DFT results

RbNaZrF6 (space group P4/nmm) by DFT (r2SCAN) → formation energy of the most stable exchange antisite pair 1.43 eV
Sr4ZrRu3O12 (space group P21/c) by DFT (r2SCAN) → formation energy of the most stable exchange antisite pair 0.02 eV